Computed values

formula	space group	system	functional	remark	result	observed
trigonal Ga2InP3	P3m1	under biaxial strain of -2.25% in the (0001) plane	optB88-vdW	-	m_e* 0.09 m₀	-
rhombohedral Al2MgO6Sn	R32	pressure: 4 GPa	LDA	-	harmonic mean of the directional hole effective masses 0.705 m₀	-
InGaS2	P-6m2	on the lattice of InGaSe2	PBE0@PBE	-	computed lowest direct bandgap 1.937 eV	-
delafossite CuGaO2	R-3m	-	PBEsol	doubtful	harmonic mean of the directional hole effective masses 1.563 m₀	-
Al3AsSb2	Imm2	+1.6% biaxial strain in the (001) plane	LDA	-	lattice parameter a 4.291 angstrom; b-axis length 12.86 angstrom; length of lattice vector c 5.856 angstrom; ρ_calc 4.105 g/cm3; average nearest-neighbour interatomic distance 2.532 angstrom; smallest first-neighbour distance of antimony 2.645 angstrom	-
rhombohedral AlGaLu2O6	R3	fixed In2GaAlO6 cell	MACE-MPA-0 (machine-learned potential)	without LO-TO splitting	highest phonon wavenumber at q = 0 (without LO–TO splitting) 659 cm⁻¹	-
tetragonal CLi	I41/acd	-	GLLB-SC	-	computed band-gap energy 5.70 eV	-
CuAu-ordered Ga2PAs	P-4m2	-	PBE	doubtful	ε(0) 15.2	-
orthorhombic ordered Ga0.5Al0.5N	Pmn21	-	GLLB-SC	-	computed lowest direct bandgap 4.392 eV	-
monoclinic ordered Cd0.75Zn0.25Se	Pm	+2.4% [100] uniaxial strain	PET-OMAD-S (machine-learned potential)	-	strain energy per atom 3.314 meV per atom; applied uniaxial stress (σ > 0 for tension) 1.670 GPa	-
orthorhombic Mo2Si6Ta	C222	-	r2SCAN+rVV10	doubtful: it includes the strain energy of another functional's geometry	E_form -0.44 eV/atom	-
ZnNiBi2	P-3m1	-	MACE-MPA-0 (machine-learned potential)	-	volume per atom 22.4 Å³ per atom	-
trigonal ordered Mg0.5Zn0.5Se	P3m1	under biaxial strain of +1.6% in the (0001) plane	PBE	-	lattice parameter a 4.213 angstrom; length of lattice vector c 6.709 angstrom; ρ_calc 3.987 g/cm3; average nearest-neighbour interatomic distance 2.526 angstrom; smallest first-neighbour distance of zinc 2.490 angstrom; longest Zn bond length in the first coordination shell 2.550 angstrom	-
NiAs-type manganese antimonide	-	under biaxial strain of +1% in the (0001) plane	PBE	-	density of states within about 0.2 eV of the Fermi energy 0.585 states/eV per atom; degree of spin polarisation around E_F -2.36 %; maximum spin magnetic moment on a single atom 3.280 Bohr magnetons; strain energy per atom 1.102 meV per atom; average of the two in-plane principal stresses (tension taken as positive) 1.124 GPa	unstrained MnSb (P63/mmc): ordered moment 3.3 μB (powder, for Mn, 293 K, form factor extrapolated to H = 0, neutron diffraction)
orthorhombic Fe2Ni3Pt3	Pmm2	-	SCAN	-	density of states within about 0.2 eV of the Fermi energy 0.538 states/eV per atom; degree of spin polarisation around E_F -46.82 %; maximum spin magnetic moment on a single atom 3.374 Bohr magnetons	-
cubic CoFe4MnO8	F-43m	-	PBE+U	-	computed gap between occupied and unoccupied bands at the sampled k-points (may overestimate the band gap, reported as 0 below 0.1 eV) 1.38 eV	-